Simulation summary

When cubic Rb3KF4 (Pm-3m) is calculated with rSCAN, the E_mix (ref. KF and RbF, both Fm-3m) is 11.39 meV atom⁻¹.